Computed values

Crystal, System, Theory, Remark, Result
amorphous In-Ga-Zn oxide (In:Ga:Zn = 2:3:1), "O atom (bonded to 1 In, 1 Ga and 1 Zn; to 2 In, 1 Ga and 1 Zn without the defect; 2.98 Å from the defect) at an O vacancy (charge 0; the missing O was bonded to 1 In, 1 Ga and 1 Zn; nearest metals Ga at 1.4 Å, Zn at 2.0 Å, In at 2.0 Å, In at 3.3 Å and Zn at 3.4 Å)", HSE06 on r²SCAN geometries, such values missed their lab check; a learned potential made the glass, quadrupole coupling C_Q of ¹⁷O 4.89 MHz
low-density a-InGaZnO4 (ρ = 5.24 g/cm³), "O atom (bonded to 1 In, 1 Ga and 1 Zn at 1.82 to 2.06 Å), pristine, quenched model 5", LAK on r²SCAN geometries, such values missed their lab check; a learned potential made the glass, quadrupole coupling C_Q of ¹⁷O 4.34 MHz
amorphous In-Ga-Zn-O (In:Ga:Zn = 2:1:3), "O atom (bonded to 1 In, 1 Ga and 1 Zn; 2.83 Å from the defect) at an O vacancy (charge +2; the missing O was bonded to 2 In, 1 Ga and 1 Zn; nearest metals In at 2.4 Å, In at 2.5 Å, Zn at 2.6 Å, Ga at 2.8 Å and Zn at 2.9 Å)", LAK on r²SCAN geometries, such values missed their lab check; a learned potential made the glass, quadrupole coupling C_Q of ¹⁷O 4.63 MHz
amorphous In-Ga-Zn-O (In:Ga:Zn = 4:2:3), "O atom (bonded to 3 In and 1 Ga; 2.50 Å from the defect) at an O vacancy holding two H (charge 0; as two H on metals; the missing O was bonded to 3 In; nearest metals In at 2.0 Å, In at 2.2 Å, In at 2.3 Å, Ga at 3.0 Å and Zn at 3.1 Å)", r2SCAN, such values missed their lab check; a learned potential made the glass, quadrupole coupling C_Q of ¹⁷O -2.90 MHz; field-gradient asymmetry η 0.77
amorphous In-Ga-Zn-O (In:Ga:Zn = 2:2:1), "O atom (bonded to 1 In, 1 Ga and 1 Zn at 1.84 to 2.17 Å), pristine, quenched model 3", HSE06 on r²SCAN geometries, "such values missed their lab check; a learned potential made the glass; the sign means little, as η is near 1", quadrupole coupling C_Q of ¹⁷O 3.79 MHz
amorphous In-Ga-Zn-O (In:Ga:Zn = 3:1:2), "O atom (bonded to 3 In and 1 Zn; 3.11 Å from the defect) at an O vacancy holding one H (charge -1; as H on metal; the missing O was bonded to 2 In and 2 Zn; nearest metals In at 1.3 Å, In at 1.7 Å, In at 2.8 Å, Zn at 3.8 Å and Ga at 3.8 Å)", HSE06 on r²SCAN geometries, "such values missed their lab check; a learned potential made the glass; metals trap two of the electrons, and in HSE06 such forms are almost never as stable as charge +1; the sign means little, as η is near 1", quadrupole coupling C_Q of ¹⁷O 1.82 MHz
amorphous In-Ga-Zn oxide (In:Ga:Zn = 1:2:1), "O atom (bonded to 1 In, 1 Ga and 2 Zn; 3.95 Å from the defect) at an O vacancy holding one H (charge -1; as H on metal; the missing O was bonded to 1 In, 1 Ga and 1 Zn; nearest metals Ga at 1.7 Å, In at 2.1 Å, Zn at 2.5 Å, Ga at 2.9 Å and Ga at 3.1 Å)", LAK on r²SCAN geometries, "such values missed their lab check; a learned potential made the glass; it may ionize in a larger cell; metals trap two of the electrons, and in HSE06 such forms are almost never as stable as charge +1", quadrupole coupling C_Q of ¹⁷O -1.88 MHz
amorphous In-Ga-Zn oxide (In:Ga:Zn = 1:3:2), "O atom (bonded to 2 Ga and 1 Zn at 1.83 to 2.21 Å), defect-free, quenched sample 2", LAK on r²SCAN geometries, such values missed their lab check; a learned potential made the glass, quadrupole coupling C_Q of ¹⁷O 4.20 MHz
amorphous In-Ga-Zn-O (In:Ga:Zn = 1:3:6), "O atom (bonded to 1 In and 3 Zn; 3.28 Å from the defect) at an O vacancy holding one H (charge +1; as H on metal; the missing O was bonded to 2 Ga and 1 Zn; nearest metals Ga at 1.8 Å, Zn at 2.3 Å, Ga at 2.3 Å, Zn at 3.1 Å and Ga at 3.1 Å)", HSE06 on r²SCAN geometries, such values missed their lab check; a learned potential made the glass, quadrupole coupling C_Q of ¹⁷O 1.97 MHz
a-In2O3, "O atom (bonded to 4 In; 3.12 Å from the defect) at an O vacancy (charge 0; the missing O was bonded to 3 In; nearest metals In at 1.9 Å, In at 2.4 Å, In at 3.1 Å, In at 3.7 Å and In at 3.8 Å)", r2SCAN, such values missed their lab check; a learned potential made the glass; the structure isn't a minimum in HSE06; it may ionize in a larger cell; includes a lasting rearrangement of the glass, quadrupole coupling C_Q of ¹⁷O -2.98 MHz; field-gradient asymmetry η 0.25
amorphous ternary oxide containing gallium and zinc in a mole ratio of 5 to 1, "O atom (bonded to 2 Ga and 2 Zn; 3.36 Å from the defect) at an O vacancy (charge 0; the missing O was bonded to 3 Ga; nearest metals Ga at 1.5 Å, Ga at 1.9 Å, Ga at 2.5 Å, Ga at 3.1 Å and Ga at 3.5 Å)", LAK on r²SCAN geometries, such values missed their lab check; a learned potential made the glass, quadrupole coupling C_Q of ¹⁷O -3.54 MHz
amorphous In-Ga-Zn-O (In:Ga:Zn = 5:1:3), "O atom (bonded to 4 In; 3.60 Å from the defect) at interstitial H (charge +1; as a hydroxyl; nearest metals In at 2.5 Å, In at 2.6 Å, In at 2.7 Å, In at 2.7 Å and In at 3.0 Å)", r2SCAN, such values missed their lab check; a learned potential made the glass, quadrupole coupling C_Q of ¹⁷O -2.95 MHz; field-gradient asymmetry η 0.37
amorphous ternary oxide containing indium and zinc in a mole ratio of 5 to 1, "O atom (of a hydroxyl; neighbours In at 2.10 Å (which has 5 O), In at 2.23 Å (5 O), In at 2.30 Å (5 O); H at 0.974 Å; 0.97 Å from the defect) at interstitial H (charge -1; as a hydroxyl; nearest metals In at 2.4 Å, In at 2.7 Å, In at 2.7 Å, In at 2.7 Å and In at 2.8 Å)", HSE06 on r²SCAN geometries, "such values missed their lab check; a learned potential made the glass; it may ionize in a larger cell; metals trap two of the electrons, and in HSE06 such forms are almost never as stable as charge +1", quadrupole coupling C_Q of ¹⁷O -6.10 MHz; field-gradient asymmetry η 0.62
amorphous Ga-Zn oxide (Ga:Zn = 1:5), "O atom (bonded to 4 Zn; 3.06 Å from the defect) at interstitial H (charge -1; as a hydroxyl; nearest metals Zn at 2.2 Å, Ga at 2.3 Å, Zn at 2.5 Å, Zn at 2.6 Å and Zn at 2.7 Å)", HSE06 on r²SCAN geometries, "such values missed their lab check; a learned potential made the glass; metals trap two of the electrons, and in HSE06 such forms are almost never as stable as charge +1; includes a lasting rearrangement of the glass; the sign means little, as η is near 1", quadrupole coupling C_Q of ¹⁷O 1.69 MHz
amorphous In-Ga-Zn-O (In:Ga:Zn = 10:1:1), "O atom (bonded to 3 In and 1 Ga; 2.61 Å from the defect) at an O vacancy (charge +2; the missing O was bonded to 3 In; nearest metals In at 1.9 Å, In at 2.2 Å, In at 2.6 Å, In at 3.5 Å and In at 3.7 Å)", HSE06 on r²SCAN geometries, such values missed their lab check; a learned potential made the glass; the structure isn't a minimum in HSE06; includes a lasting rearrangement of the glass, quadrupole coupling C_Q of ¹⁷O 2.77 MHz
amorphous In-Ga-Zn-O (In:Ga:Zn = 4:1:1), "O atom (bonded to 3 In and 1 Zn; 3.18 Å from the defect) at an O vacancy holding one H (charge +1; as H on metal; the missing O was bonded to 4 In; nearest metals In at 2.0 Å, In at 2.3 Å, In at 2.6 Å, In at 2.6 Å and In at 3.5 Å)", HSE06 on r²SCAN geometries, such values missed their lab check; a learned potential made the glass, quadrupole coupling C_Q of ¹⁷O 1.86 MHz
amorphous In-Ga-Zn-O (In:Ga:Zn = 1:1:2), "O atom (bonded to 1 In, 1 Ga and 2 Zn; to 1 Ga and 2 Zn without the defect; 3.09 Å from the defect) at an O vacancy holding one H (charge +1; as H on metal; the missing O was bonded to 1 In and 2 Zn; nearest metals Zn at 1.8 Å, In at 2.0 Å, Zn at 2.8 Å, Zn at 2.9 Å and Zn at 3.0 Å)", HSE06 on r²SCAN geometries, such values missed their lab check; a learned potential made the glass, quadrupole coupling C_Q of ¹⁷O 2.99 MHz
amorphous ternary oxide containing indium and gallium in a mole ratio of 1 to 2, "O atom (bonded to 2 In and 1 Ga; 3.49 Å from the defect) at an O vacancy holding one H (charge +1; as H on metal; the missing O was bonded to 1 In and 2 Ga; nearest metals Ga at 1.9 Å, Ga at 2.0 Å, In at 2.3 Å, In at 3.3 Å and Ga at 3.5 Å)", HSE06 on r²SCAN geometries, such values missed their lab check; a learned potential made the glass, quadrupole coupling C_Q of ¹⁷O 5.90 MHz
amorphous Ga-Zn oxide (Ga:Zn = 2:1), "O atom (neighbours Ga at 1.78 Å (which has 4 O), Zn at 1.91 Å (4 O), Zn at 1.93 Å (4 O); 2.27 Å from the defect) at an O vacancy holding one H (charge +1; as H on metal; the missing O was bonded to 2 Ga and 1 Zn; nearest metals Ga at 1.8 Å, Zn at 2.0 Å, Ga at 2.5 Å, Zn at 3.1 Å and Ga at 3.3 Å)", LAK on r²SCAN geometries, such values missed their lab check; a learned potential made the glass, quadrupole coupling C_Q of ¹⁷O 4.67 MHz; field-gradient asymmetry η 0.55
amorphous In-Ga-Zn-O (In:Ga:Zn = 2:1:1), "O atom (bonded to 2 In and 1 Ga; 3.11 Å from the defect) at interstitial H (charge +1; as a hydroxyl; nearest metals In at 2.5 Å, Ga at 2.7 Å, In at 2.7 Å, In at 2.8 Å and In at 3.1 Å)", HSE06 on r²SCAN geometries, such values missed their lab check; a learned potential made the glass, quadrupole coupling C_Q of ¹⁷O 4.58 MHz
amorphous ternary oxide containing indium and gallium in a mole ratio of 3 to 1, "O atom (bonded to 2 In and 1 Ga; 3.96 Å from the defect) at an O vacancy (charge +2; the missing O was bonded to 3 In; nearest metals In at 2.3 Å, In at 2.4 Å, In at 2.5 Å, In at 2.8 Å and Ga at 3.7 Å)", LAK on r²SCAN geometries, such values missed their lab check; a learned potential made the glass, quadrupole coupling C_Q of ¹⁷O 3.72 MHz
amorphous ternary oxide containing indium and gallium in a mole ratio of 1 to 1, "O atom (bonded to 2 In and 1 Ga; 3.27 Å from the defect) at interstitial H (charge +1; as a hydroxyl; nearest metals In at 2.7 Å, In at 2.7 Å, In at 2.9 Å, Ga at 2.9 Å and In at 3.0 Å)", HSE06 on r²SCAN geometries, such values missed their lab check; a learned potential made the glass, quadrupole coupling C_Q of ¹⁷O 5.69 MHz
amorphous In-Ga-Zn-O (In:Ga:Zn = 2:1:2), "O atom (bonded to 3 In and 1 Zn; 2.59 Å from the defect) at interstitial H (charge -1; as a hydroxyl; nearest metals Ga at 2.3 Å, In at 2.4 Å, Zn at 2.7 Å, In at 2.7 Å and Zn at 2.8 Å)", r2SCAN, "such values missed their lab check; a learned potential made the glass; it may ionize in a larger cell; metals trap two of the electrons, and in HSE06 such forms are almost never as stable as charge +1", quadrupole coupling C_Q of ¹⁷O 2.26 MHz; field-gradient asymmetry η 0.48
amorphous ternary oxide containing indium and zinc in a mole ratio of 1 to 1, "O atom (bonded to 3 In and 1 Zn at 1.92 to 2.20 Å), pristine, quenched model 3", LAK on r²SCAN geometries, such values missed their lab check; a learned potential made the glass, quadrupole coupling C_Q of ¹⁷O -1.15 MHz